Calculated properties

When gaseous SbCl2(thf) (name: dichloro(tetrahydrofuran)antimony) is calculated with ωB97M-V//ωB97X-D3(BJ) (remark: not checked against measurements), the AEA to a weakly bound anionic complex of fragments is 1.89 eV. We ran HISS on the Cl dopant at the O site of amorphous In-Zn-O with cation ratio In:Zn = 2:1 (remark: a learned potential made the glass; not checked against measurements; the sites that gave a value needn't be typical) and found that its standard deviation over sites of the reaction energy for filling the O vacancy from ½Cl2 (charge 0 when empty, +1 when filled, Fermi level at the CBM) is 0.29 eV. We ran RPBE//rev-vdW-DF2 on the reaction HCl* → Cl* + H* on Si-terminated MnP-type RhSi(011) (axes b < a < c) precovered with 15.2 F per nm² (simulation cell of 1.58 nm² in the surface plane) (remark: the surface itself rearranges; the layer rearranges into a lower form than its reference; an adsorbed state may be short-lived; the layer has a lower arrangement that the search missed; may include a further rebuilding of the surface; the layer is metastable; only an estimate, as no saddle converged; a reactant or product has no intact minimum) and found that its reverse activation energy relative to the separately adsorbed products is 0.89 eV. We ran r2SCAN+rVV10 on rev-vdW-DF2 geometries on an ordered monolayer of the carboxylic acid C9H18O2 (R-COOH → RCOO* + H*, R = octyl, H* on a surface anion) on clean (10-10) facet of AlN (Γ = 3.24 molecules nm⁻², 1/cell) (remark: not checked against measurements) and found that its reaction energy per molecule relative to the uncoated surface and gas-phase molecules (negative = favorable) is -5.40 eV. We ran r2SCAN molecular dynamics on one impact of a neutral 25 eV H atom on amorphous Al2O3 bearing F, in a rearranged configuration (0° off-normal, 0 K slab, initial line of flight 1.32 Å from F (0.7 Å above z = 0) and 1.45 Å from Al (0.5 Å below), depth z positive into the slab from the outermost host atom) (remark: one trajectory, not a mean; a learned potential made the glass) and found that its potential energy change at 0.1 fs is -0.02 eV, its potential energy change at 1 fs is 0.00 eV, its potential energy change at 2 fs is 0.11 eV, its potential energy change at 2.9 fs is 0.45 eV, its potential energy change at 3.8 fs is 1.01 eV and its potential energy change at 4.7 fs is 2.09 eV. When the etch step (*Si)SiH3 + *Si-H → *Si-*Si + SiH4(g) (SiH4 leaving, with a neighbour's H; once the site has reacted with 2 H2) on H-terminated Si(110) (one H per surface Si atom) (periodic slab with a lateral area of 1.25 nm²) is calculated with HSE06-D3(BJ)//r2SCAN+rVV10 (remark: r2SCAN+rVV10 missed its lab check on barriers; a higher saddle may lie on the way; may include the relief of strain in an etched pit; the saddle covers only part of the step), the reverse barrier height measured from the adsorbed product state is 1.56 eV. When the Si–O bond-breaking reaction between H2O and the organosilicate low-k model compound Si(CH3)F2-OSiH3 in the aqueous phase (microsolvated by 3 additional waters, in pure water, associative channel, not the lowest located) is calculated with DLPNO-CCSD(T)/CBS//B3LYP-D4 plus ωB97M-V/SMD solvation (remark: this method missed its lab check), the largest free energy barrier at 25 °C measured from the reactants or any preceding minimum is 92.1 kJ mol⁻¹. We ran hybrid DFT (HSE06) on the Co_{Ti} defect in tetragonal TiSrO3 [I4/mcm, No. 140] (charge 0, spin 1/2, about C1 symmetry, nucleus: Co with 6 O at 1.82 to 1.95 Å, part of the defect and with the most spin) (remark: not checked against measurements; some of the distortion may be the host's own) and found that its ⁵⁹Co NQCC is -163 MHz and its asymmetry of the EFG tensor is 0.06. When hexagonal TaN (10-11) [P-62m, No. 189] (ε-phase structure, 17.1 Å slab, relaxed in the 1×1 cell, cut between atomic planes 0.53 Å apart, with N outermost on both sides) is calculated with DFT (r2SCAN) (remark: r2SCAN probably overstates the clean faces' magnetism), the work function Φ is 4.02 eV. As measured, TaN (phase not stated) has a work function of 4.3 eV (film, approximate, gate metal). When Ni(iPr-amd)2 adsorbed on Ni/Si-terminated NiSi(111) precovered with 2.6 H per nm² (1.54 nm² cell, iPr-amd: N,N'-diisopropylacetamidinate) is calculated with rev-vdW-DF2 (remark: this method missed its lab check on clean surfaces; the layer rearranges into a higher form than its reference, and a lower one may exist), the adsorption energy E_ads (negative = bound) is -3.51 eV. When an O atom (bonded to 2 In and 1 Ga at 1.81 to 2.22 Å) in amorphous In-Ga-Zn oxide (In:Ga:Zn = 3:2:1) (defect-free, quenched sample 3) is calculated with DFT (r2SCAN) (remark: such values missed their lab check; a learned potential made the glass; the sign means little, as η is near 1), the electric quadrupole coupling constant C_Q of the O-17 nucleus is 5.04 MHz and the asymmetry ηQ of the quadrupole coupling tensor is 0.93. We ran LAK ΔSCF on r2SCAN geometries on an In atom (with a share of the trapped electrons; neighbours O at 2.07, 2.24, 2.24 and 2.61 Å; nearest metal Zn at 2.80 Å; 2.66 Å from the defect) at interstitial H (charge -1; as a hydroxyl; nearest metals Zn at 2.5 Å, In at 2.7 Å, Zn at 2.7 Å, Zn at 2.8 Å and In at 3.1 Å) in amorphous 2:1:3 indium-gallium-zinc oxide (remark: not checked against measurements; a learned potential made the glass; metals trap two of the electrons, and in HSE06 such forms are almost never as stable as charge +1; includes a lasting rearrangement of the glass; without the cell's charged background, about 0.2 eV higher per unit of positive charge) and found that its core-electron binding energy shift ΔCEBE of In 3d from the In mean in the defect-free film is -0.04 eV. When the Cu_{i}–Sc_{Hf} complex in baddeleyite-type HfO2 (charge -1, spin 1/2, about C1 symmetry, nucleus: Hf with 7 O at 2.08 to 2.26 Å and 1 Cu at 2.68 Å, 2.68 Å from the atom with the most spin) is calculated with DD-PBE0 on HSE06 geometries (remark: hardly checked against measurements for such a metal; this charge is never the stable one; the orbital term is left out, and may be large; the isotropic part lacks core polarization), the isotropic hyperfine coupling constant of ¹⁷⁷Hf is -2.31 MHz and the ¹⁷⁷Hf anisotropic hyperfine parameter b (A∥ = a + 2b) is 3.75 MHz. When HfN [Fm-3m] is calculated with PBEsol + non-self-consistent spin-orbit coupling on rescaled r2SCAN geometries (remark: not checked against measurements), the area-normalized bulk ballistic conductance G_bal/A along [100] at 300 K is 1.05 ×10¹⁵ S/m². When an O atom (bonded to 2 In and 2 Zn; 3.47 Å from the defect) at an O vacancy holding one H (charge +1; as H on metal; the missing O was bonded to 2 In and 1 Ga; nearest metals Ga at 1.8 Å, In at 2.5 Å, In at 2.5 Å, Zn at 3.2 Å and In at 3.6 Å) in amorphous 5:1:6 indium-gallium-zinc oxide is calculated with DFT (r2SCAN) (remark: such values missed their lab check; a learned potential made the glass), the electric quadrupole coupling constant C_Q of the O-17 nucleus is 4.32 MHz and the asymmetry ηQ of the quadrupole coupling tensor is 0.38. We ran hybrid DFT (HSE06) on the Sc_{Zr} defect in monoclinic ZrO2 [P21/c, No. 14] (atoms exchanged with reservoirs of the pure elements) (remark: a hybrid suits this metal reservoir poorly; not checked against measurements) and found that its formation energy at the VBM for charge state +1 is 1.51 eV. When the band of the C-O stretch of O bonded to C and Cu (one mode per cell) at the reacting site after the step Cu(acac)2 → Cu(acac)* + acac* on clean Ru(0001) surface (lateral cell size 1.0 nm²) is calculated with r2SCAN+rVV10 (remark: the product may have lower forms), the average length of the stretching bonds is 1.262 Å, the bond-parallel Cartesian force constant k∥ between the two bonded atoms is 44.1 eV/Å² and the share of the assigned vibration in the band is 67 %. We ran DFT (r2SCAN) on an isolated 1.76 nm thick (101) slab of tetragonal Ta2Si [I4/mcm, No. 140] (27-atomic-layer slab, Ta-terminated on both sides, unrelaxed spacing of 0.34 Å to the subsurface Si layer, T = 300 K, transport along [1-1-1], projected onto atomic spheres) and found that its proportion of the total ballistic conductance G_bal in atomic plane 25 from the top (a plane of tantalum) is 7.4 %, its proportion of the total ballistic conductance G_bal in atomic plane 26 from the top (a plane of silicon) is 1.0 % and its proportion of the total ballistic conductance G_bal in atomic plane 27 from the top (a plane of tantalum) is 9.3 %. When an ordered monolayer of the thiol C6H6S (R-SH → RS* + ½ H2, R = phenyl) on bare WC(0001), ending in W (Γ = 3.42 molecules nm⁻², 1/cell) is calculated with r2SCAN+rVV10 on rev-vdW-DF2 geometries (remark: not checked against measurements), the bare-surface work function Φ0 is 5.14 eV. We ran DD-PBE0 on amorphous InGaZnO4 (quenching rate = 270 K/ps) with one O atom replaced by Cl (site average) (remark: a learned potential made the glass; not checked against measurements) and found that its Fermi level, counted upwards from the conduction band minimum, at which the ion takes two electrons and parts into a neutral O vacancy and a distant ion (charge +1) is 0.01 eV. We ran r2SCAN ΔSCF on r2SCAN+rVV10 geometries on a C atom (in C4O4W; bonded to O and W, and to 3 W of the surface; one of 2 alike) of the adsorbed product of the step W(CO)5* → W(CO)4* + CO* (earlier: W(CO)6 dissociates at its bond to CO) on clean W(110) surface (areal coverage of 0.88 per square nanometer) (remark: its lab check passed, but had no case like this; the product may have lower forms) and found that its C 1s binding energy (referenced to the Fermi level, calibrated to one measured line) is 284.30 eV. We ran RPBE on rescaled rev-vdW-DF2 geometries on I substituting for one Ni atom 5.2 Å beneath the (100) surface of ferromagnetic Ni (remark: the same calculation in rev-vdW-DF2 missed its lab check on pure metals) and found that its energy to replace nickel with iodine, using ferromagnetic solid nickel and gas-phase HI minus ½ H2 as reservoirs is 2.67 eV. We ran G0W0@r2SCAN + r2SCAN+rVV10 relaxation energies on Bi on Al's site in AlSb [F-43m] (remark: spin-orbit coupling matters here, and is left out; not converged with the cell's size; not checked against measurements) and found that its (+1/0) charge transition level above the VBM is 0.76 eV. When the P_{Si}–P_{Si} complex in sinoite (Si2N2O) (C1-symmetric defect with net charge -2) is calculated with PBEsol at r2SCAN's lattice, the minimum P-N bond distance at the defect site is 1.540 Å. When Au migration by the interstitial mechanism in wurtzite ZnO [P63mc] (path: the lowest for long-range travel, charge +1) is calculated with hybrid DFT (HSE06) (remark: not checked against measurements), the barrier height for migration is 1.09 eV. When the bond scission of adsorbed SiF3CH3 that gives SiF2CH3* and F* on platinum (111) is calculated with rev-vdW-DF2 (remark: this method missed its lab check), the forward activation barrier from the adsorbed reactant is 1.23 eV and the TS energy vs. gas-phase reactant is 0.92 eV. When tetragonal AlTi [P4/mmm, No. 123] (L10 phase, relaxed shear along [11-2] on the (111) plane) is calculated with DFT (PBEsol) (remark: past the first instability in r2SCAN), the τ_true(γ = 14%) is 4.75 GPa, the τ_true(γ = 17.5%) is 5.40 GPa, the τ_true(γ = 21%) is 5.71 GPa and the τ_true(γ = 24.5%) is 5.52 GPa. We ran PBEsol on rescaled r2SCAN geometries on an isolated 1.78 nm thick (110) slab of cubic ZrN [Fm-3m, No. 225] (11-layer slab at 300 K, current in the [001] direction) (remark: not checked against measurements) and found that its ballistic conductance normalised to width is 20.4 G₀/nm, its ballistic conductance normalised to cross-sectional area is 0.892 ×10¹⁵ S/m², its ballistic conductance per unit area normalised by its bulk value is 0.842, its CRTA conductivity divided by the bulk value at identical τ is 0.655 and its G↑/(G↑ + G↓) in the ballistic limit (↑ = majority spin) is 50 %. When perovskite CaTiO3 with 4 Ca replaced by La and 4 Ti by Sc in a supercell of 8 formula units (one SQS realization, zero-stress geometry, s.g. P1, a ≤ b ≤ c in pseudocubic notation) is calculated with r2SCAN+rVV10 (remark: not checked against measurements; the perovskite cell's tilts and polarity may come from its cation order; includes local shifts around the defects), the avg. Ti polar shift ∥ a is 0.031 Å, the polar displacement parallel to b averaged over titanium sites is 0.017 Å and the avg. Ti polar shift ∥ c is 0.044 Å. We ran DD-r2SCAN on F on O's site next to Zn on Sn's site in rutile SnO2 [P42/mnm] (in its lowest form at each charge) (remark: not checked against measurements) and found that its relaxation volume ΔV_rel of the 0 charge state is 2.1 Å³. When the Va_{Ge}–Ga_{Ge} complex in Ge (lowest-energy structure taken separately for each charge) is calculated with DFT (r2SCAN), the relaxation volume ΔV_rel of the 0 charge state is -12.6 Å³, the minimum dE_f/dε over defect orientations for biaxial tensile strain in the (001) plane, charge state 0 is 56 meV/%, the largest (most positive or least negative) strain derivative of the formation energy among defect orientations, (001) biaxial tension, q = 0 is 108 meV/%, the strain sensitivity of the defect formation energy under [110] uniaxial tensile stress, signed minimum over orientations (q = 0) is 15 meV/% and the highest slope of formation energy vs. tensile strain among defect orientations, uniaxial stress along [110], charge 0 is 82 meV/%. We ran r2SCAN on HSE06 geometries on the Si_{Hf}–F_{O} complex in ordered Hf0.5Zr0.5O2 [Pc, No. 7] (polar orthorhombic phase, Hf and Zr in alternate (001) planes, charge 0, spin 1/2, on the O site with 2 Hf and 1 Zr at a mean 2.11 Å, about C1 symmetry, nucleus: Zr with 7 O at 2.10 to 2.29 Å, 3.3 Å from the atom with the most spin) (remark: this charge is never the stable one; the isotropic part is numerically unsure by about 3 MHz; the isotropic part lacks core polarization; in a test radical the isotropic part was over 25% off the all-electron value) and found that its ⁹¹Zr isotropic hyperfine coupling constant is -5.57 MHz.